Computed values

Formula	Symmetry	Theory	Result
In2GaP2As	Immm	r2SCAN	cell parameter a 3.802 Å; b-axis length 5.439 Å; lattice parameter c 11.68 Å; ρ_calc 6.000 g/cm3; average nearest-neighbour interatomic distance 2.674 Å; shortest In–X distance (X in the first shell) 2.733 Å
CdZn3Se3Te	R3m	HSE06	cell parameter a 8.385 Å; lattice parameter c 10.23 Å; ρ_calc 5.381 g/cm3; average nearest-neighbour interatomic distance 2.530 Å